{"compound": "interstitial O in a stack of amorphous SiO₂ between Mo(110) electrodes with 1.8 more O per nm²", "system": "at a depth of 3.3 Å into the electrode from interface 1, 8.9×10¹³ cm⁻²", "method": "r²SCAN", "remark": "one site in one model; includes a wider rearrangement of the stack; not checked against measurements", "defect formation energy at the electrode Fermi level, referenced to O₂ molecules [eV]": -0.97}
{"compound": "O vacancy in amorphous HfO₂ stack with W(110) electrodes", "system": "1.3 Å from the outermost atomic plane of the electrode at interface 2, coordinated by 1 Hf and 3 W, 8.8×10¹³ cm⁻²", "method": "HSE", "remark": "one site in one model; not checked against measurements", "defect formation energy at the electrode Fermi level, referenced to O₂ molecules [eV]": 4.08, "ΔE_scav for O from this site to an interstitial position in the bulk-like part of the electrode (< 0 favourable) [eV]": 4.60, "O transfer energy from this site to the nearer interface (negative = favourable) [eV]": -0.57}